DFT results

r²SCAN run on SrLuSb (I4/mmm) finished: density = 6.651 g/cm³, mean distance to the nearest neighbour = 3.273 Å, lattice constant a = 4.742 Å, lattice constant c = 17.07 Å, mean distance from the Lu site to its 8 nearest neighbours = 3.268 Å
r²SCAN+D3(BJ) run on VF2Cl2 (P2/c), at 1.5 GPa finished: lowest optical phonon at the zone centre (negative if imaginary) = 59.61 cm⁻¹
PET-OMat-S (machine-learned potential) run on LaRhSiN (#129) finished: volume = 17 Å³/atom
r²SCAN run on Fe8Al (#139) finished: volume = 12 Å³/atom
r²SCAN+D3(BJ) run on Zr2O (P-31m) finished: formation energy = -2.0 eV/atom
BEEF-vdW run on MoPAs (Cmc21), -0.75% biaxial strain in the (001) plane finished: density of states within about 0.2 eV of the Fermi level = 0.175 states/eV per atom, energy relative to the unstrained cell = 1.861 meV/atom, mean in-plane stress, positive in tension = -2.345 GPa
r²SCAN run on Ag4Al3 (#71), biaxially strained by -1% in the (001) plane finished: lowest optical phonon at the zone centre (negative if imaginary) = 58.19 cm⁻¹
LDA run on Mg2ScTaO6 (#146), biaxially strained by +1.5% in the (0001) plane finished: calculated smallest direct gap = 4.436 eV
LDA run on CrW2CN2 (C2), at 5 GPa finished: density of states within about 0.2 eV of the Fermi level = 0.605 states/eV per atom, largest spin moment on one atom = 0.024 μB
optB88-vdW run on V8Ir (I4/mmm) finished: density of states within about 0.2 eV of the Fermi level = 1.135 states/eV per atom
vdW-DF3-opt2 run on Cs2PtCl2Br2 (Pmm2) finished: lowest optical phonon at the zone centre (negative if imaginary) = 53.32 cm⁻¹
GFN1-xTB (tight binding) run on ordered Si0.5Ge0.5 (#44), biaxially strained by -2.4% in the (001) plane finished: lowest optical phonon at the zone centre (negative if imaginary) = 76.84 cm⁻¹